Calculated properties

HSE06 on r2SCAN geometries run on amorphous InGaZnO₄ (a-InGaZnO₄), O atom (bonded to 2 In and 2 Ga; 3.12 Å from the defect) at an O vacancy holding one H (charge +1; as H on metal; the missing O was bonded to 3 In and 1 Zn; nearest metals Zn at 1.8 Å, In at 2.2 Å, In at 2.3 Å, In at 2.5 Å and Zn at 3.0 Å) (remark: such values missed their lab check; a learned potential made the glass) finished: quadrupole coupling C_Q of ¹⁷O = 3.16 MHz